Calculated properties

* TaWGe in P31m, titanium substituting for tantalum (TiTa), 1 of 9 replaced: r²SCAN density of states within about 0.4 eV of the Fermi level 0.429 states/eV per atom
* Mo3WO12 in Cm: rev-vdW-DF2 formation energy -2.1 eV per atom
* Ta2NbMo3 in P4/mmm, (110) slab, 4.5 Å thick: PBEsol surface energy 3.0 J/m²
* Sr2Pt3PdSi4 in P-4m2, neutral silicon vacancy (VSi) (site 1 of 3), supercell size: 30 atoms: PBEsol density of states within about 0.4 eV of the Fermi level 0.524 states/eV per atom
* W2MoVTe8 in P3m1, neutral vanadium-on-tungsten antisite defect (site 1 of 2), 36 atoms per supercell, pure elements as reference: r²SCAN (remark: doubtful: it includes the strain energy of another functional's geometry) formation energy -0.6 eV
* CdHg2Zn2Te5 in R3m, (010) surface, 4.5 Å film: mBEEF (remark: doubtful: it includes the strain energy of another functional's geometry) surface energy 0.1 J/m²
* MnFePd3Ni3 in P4mm, zinc substituting for manganese (ZnMn), 1 of 4 replaced: PBEsol substitution energy -0.5 eV
* Gd2Ge2O7 in C2/m: HSEsol hole mass (harmonic mean over directions) 2.054 m_e, largest spin moment on one atom 6.926 μB